* Fe3Si4(010) slab in No. 12, 7.2 Å thick layer: r2SCAN meta-GGA average distance from each atom to its closest neighbor 2.330 angstrom, slab thickness between the outermost nuclei 5.654 angstrom, shortest interatomic distance 2.282 angstrom
* Mg6GeO8 in Fm-3m: SCAN+rVV10 volume 10 A^3/atom
* Mo3S2SeTe3 in No. 8, 2D sheet, 2 layers thick: HSE06 hybrid DFT (remark: doubtful) ionisation energy 5.8 eV
* PtIrBaO6 in No. 149: HSE06 hybrid DFT theoretical bandgap 1.0 eV
* Ga8TeSe3S4 in No. 6, P replacing S (P_S) (site 1 of 4), on 1 of 8 sublattice sites: PET-OMat-S+D3(BJ) (machine-learned potential) substitution energy 1.5 eV
* SrCaGe in F-43m, (110) surface, 13.0 Å film: TASK ionisation energy 2.8 eV
* PdSbF6 in No. 225, neutral vacant Sb site (Va_Sb), 32-atom host supercell: r²SCAN+SOC D(E) averaged from about 0.4 eV below to about 0.4 eV above EF 0.692 states/eV per atom
* UPTe(100) slab in No. 139, 4.0 Å thick layer: HISS (remark: doubtful) E_vac − EF 4.7 eV
* chalcopyrite InCuSe2 in No. 122, Hg replacing Cu (Hg_Cu), on 1 of 8 sublattice sites: HSE06 hybrid DFT (remark: doubtful: it includes the strain energy of another functional's geometry) substitution energy 1.5 eV
* Fe8Nb3Ta in No. 160, Mn replacing Fe (Mn_Fe) (site 2 of 4), on 1 of 32 sublattice sites: r2SCAN meta-GGA length of lattice vector a 4.865 angstrom, length of lattice vector c 23.88 angstrom, mean dopant-site bond length (CN = 6) 2.451 angstrom, relative change in mean atomic volume 0.043 %
* AlTa(10-10) slab in No. 194, 12.6 Å thick layer: TM (remark: doubtful: it includes the strain energy of another functional's geometry) surface energy 2.3 J/m²
* Ta2Te3, I replacing Te (I_Te) (site 1 of 3) in a sheet, on 1 of 18 sublattice sites: GGA-PBEsol D(E) averaged from about 0.4 eV below to about 0.4 eV above EF 0.358 states/eV per atom
* Y2MgN in No. 194, Ni replacing Mg (Ni_Mg), on 1 of 8 sublattice sites: r²SCAN+rVV10 D(E) averaged from about 0.4 eV below to about 0.4 eV above EF 0.781 states/eV per atom
* Pd3SrP in No. 6, Se replacing P (Se_P), on 1 of 6 sublattice sites: GGA-PBEsol D(E) averaged from about 0.4 eV below to about 0.4 eV above EF 0.351 states/eV per atom
* Ni2PtCo3, (100)-oriented film, ~11 Å thick, indexed on the ordered crystal's axes, outermost Ni replaced by Pd: HISS D(E) averaged from about 0.2 eV below to about 0.2 eV above EF 0.262 states/eV per atom, degree of spin polarisation around EF -12.45 %, maximum local spin moment 2.351 μB
* VTe2 in No. 160, 2D sheet, 1 ML: r²SCAN+D3(BJ)+SOC maximum local spin moment 1.236 μB, maximum magnitude of the site-projected orbital moment 0.015 μB